Co5Ga4Al (P4/mmm), (101) surface, 5.6 Å film; DFT (PBEsol); work function 4.2 eV
HfZr5N6 (P-6m2), Pb substituting for Zr (site 1 of 3), 1 in 20; DFT (PBEsol); substitution energy 7.1 eV
triclinic ordered Mg0.2Cd0.8S0.6Se0.4 (No. 1), neutral Cd-site vacancy (VCd) (site 3 of 4), 30-atom host supercell; DFT (PBEsol) (remark: doubtful: the moment doesn't fit the electron count, so bands are partly filled on this k-mesh); net spin moment of the cell 0.916 μB; largest spin moment on one atom 0.223 μB
AlB2-type TiB2 (No. 191); PBEsol+DMFT; largest lasting moment of a d shell in the paramagnet 0.039 μB; largest instantaneous moment of a d shell 1.552 μB
Ti3Sn (Pm-3m), Zn substituting for Sn, 1 in 8; DFT (PBEsol); substitution energy 0.8 eV
Li (Im-3m); DFT (PBEsol); density of states within about 0.4 eV of the Fermi level 0.477 states/eV per atom
rhombohedral LiLa2FeO6 (No. 148), substitutional Pt on the Fe site (PtFe), site fraction 1/4; DFT (r2SCAN) (remark: not the ground state; doubtful); substitution energy 3.4 eV
Ga5As4Sb (I-4), (100) surface, 13.6 Å film; hybrid DFT (HSE06); calculated band gap 1.5 eV
(001)-oriented orthorhombic Sn2Se3 surface (No. 62), thickness t = 7.1 Å; r2SCAN+rVV10; electron affinity 4.7 eV
MnFe7 (Cmmm), (100) surface, 6.9 Å film; DFT (r2SCAN); density of states within about 0.2 eV of the Fermi level 0.662 states/eV per atom; spin polarisation near the Fermi level -52.89 %; largest spin moment on one atom 4.207 μB
(010)-oriented orthorhombic Zr2ZnAl surface (No. 38), thickness t = 6.7 Å; DFT (r2SCAN); mean distance to the nearest neighbour 2.675 Å; distance between the film's outermost nuclei 4.857 Å; shortest distance between two atoms 2.539 Å
RbYIn2I6 (R3), neutral In vacancy (site 2 of 2), 30-atom cell; hybrid DFT (HSE06); calculated widest gap near the Fermi level 2.234 eV; calculated gap between filled and empty levels 0.659 eV; net spin moment of the cell 1 μB; largest spin moment on one atom 0.344 μB
rhombohedral Li2SeI6 (No. 148), atomically thin sheet, 3L; rVV10; ionization energy 6.4 eV
(101)-oriented tetragonal NbRh surface (No. 123), thickness t = 9.1 Å; HSE12s+SOC; density of states within about 0.2 eV of the Fermi level 0.695 states/eV per atom
monoclinic Fe3Pt4Ni2 (No. 12); optB88-vdW; density of states within about 0.4 eV of the Fermi level 0.938 states/eV per atom; spin polarisation near the Fermi level -38.16 %; largest spin moment on one atom 3.084 μB
La3Rh2AgIn3 (P-62m), (10-10) surface, 13.1 Å film; r2SCAN+rVV10; density of states within about 0.2 eV of the Fermi level 0.606 states/eV per atom